* V_O with 2 added H near the a-HfO₂/a-SiO₂ interface, depth in a-HfO₂ = 2.0 Å, relative to interface 1: HISS (remark: one site in one model; the same calculation in HSE06 missed its lab check) +2/0 trap level above the valence band edge of amorphous HfO₂ 4.29 eV